Simulation summary

We ran DFT-r2SCAN on cleavage on the (311) plane of Ru (space group #225) (cut between atomic planes 1.14 Å apart) and found that its broken-bond density is 58.9 per nm² and its elastic stiffness C′_33 (x′_3 along the plane normal) is 582 GPa. When cleavage on the (101) plane of iridium oxide IrO2 (space group #136) (rutile-type structure, cut between atomic planes 0.99 Å apart, with O outermost on both sides) is calculated with DFT-r2SCAN, the broken-bond density is 16.2 per nm² and the elastic stiffness C′_33 (x′_3 along the plane normal) is 534 GPa. When cleavage on the (10-10) plane of Y (space group P63/mmc) (cut between atomic planes 2.13 Å apart) is calculated with DFT-r2SCAN (remark: a lower, probably false magnetic state was set aside), the broken-bond density is 28.6 per nm² and the elastic stiffness C′_33 (x′_3 along the plane normal) is 78 GPa. We ran DFT-r2SCAN on cleavage on the (110) plane of AlP (space group F-43m) (cut between atomic planes 1.94 Å apart, with Al and P outermost on both sides) and found that its broken-bond density is 9.4 per nm² and its elastic stiffness C′_33 (x′_3 along the plane normal) is 170 GPa. We ran DFT-r2SCAN on cleavage on the (01-12) plane of intermetallic Ni2Al3 (space group #164) (D513 structure, cut between atomic planes 1.83 Å apart, with Ni and Al outermost on both sides) (remark: the indices depend on the axes' setting, which may be turned 180° about c from the usual one) and found that its broken-bond density is 47.2 per nm² and its elastic stiffness C′_33 (x′_3 along the plane normal) is 296 GPa.